Computed values

* SrSnS2 in #31: r2SCAN+rVV10 electron mass (along c) 0.14 m_e, electron mass (along a) 0.31 m_e, electron mass (along b) 14 m_e
* NbVAl6 in #123: r2SCAN meta-GGA electrons per atom (filled shells, Nb 4d) 4.8, band centre from the Fermi level (filled shells, Nb 4d) -2.26 eV, electrons per atom (filled shells, V 3d) 4.2, band centre from the Fermi level (filled shells, V 3d) -1.45 eV, electrons per atom (filled shells, Al 3p) 2.1, band centre from the Fermi level (filled shells, Al 3p) -3.95 eV
* Ti3InN in #63: r2SCAN meta-GGA electrons per atom (filled shells, N 2p) 4.1, band centre from the Fermi level (filled shells, N 2p) -5.40 eV
* ZrTi2Sn in #63: r2SCAN meta-GGA nearest neighbours (Ti–Ti) 2.83 Å, nearest neighbours (Ti–Sn) 2.92 Å, nearest neighbours (Zr–Sn) 2.94 Å
* HfRuRhGe in I-4m2: r2SCAN meta-GGA states at the Fermi level 0.25 per eV per atom
* Ti2Pd9Al in #123: r2SCAN meta-GGA interband ε2 (0.5 eV) 31, interband ε2 (0.75 eV) 21, interband ε2 (1 eV) 30, interband ε2 (1.25 eV) 39, interband ε2 (1.5 eV) 51, interband ε2 (2 eV) 44
* Ti5Nb2Pd in I4/mmm: r2SCAN meta-GGA states at the Fermi level per eV per atom of its element (Ti 3d) 1.23, states at the Fermi level per eV per atom of its element (Nb 4d) 1.19, states at the Fermi level per eV per atom of its element (Pd 4d) 0.17
* Ti2NiRu in P4/mmm: r2SCAN meta-GGA bulk modulus 193 GPa